1. NbMoS₄ (P6̄m2): GFN1-xTB (tight binding) (remark: doubtful: it relaxed to a cell whose proportions differ from the given one's by over 8%) mean atomic volume 17.0 Å^3/atom